Calculated properties

| Compound | Space group | Functional | Result |
|---|---|---|---|
| InScS2 | R3m | MACE-MPA-0 (machine-learned potential) | bulk modulus 38 GPa |
| VLiBeO4 | I-4 | HSE06 | computed direct gap E_g,dir 5.361 eV |
| Al3GaIn2Se3S3 | P31m | r2SCAN+D3(BJ) | harmonic average of the effective mass of holes over crystal directions 0.503 mₑ; frequency of the highest optical mode at Γ in the computed cell 406.9 1/cm; mixing enthalpy with respect to P3m1 GaAlSeS and P3m1 InAlSeS 2.762 meV atom⁻¹ |
| Pd5ScAs | P4/mmm | r2SCAN+D3(BJ) | mean density of states in a window of roughly ±0.2 eV centred on E_F 0.223 states/eV per atom |
| HfRb2Cl4Br2 | I4/m | PET-OMat-S+D3(BJ) (machine-learned potential) | bulk modulus 13 GPa |
| IrW | P4/nmm | r2SCAN | formation enthalpy -0.11 eV/atom |
| HfPtS4 | P-3m1 | r2SCAN+D3(BJ) | V/N 20.6 A^3/atom |
| YMg6Ca | P-6m2 | PET-OMat-S (machine-learned potential) | formation enthalpy -0.06 eV/atom |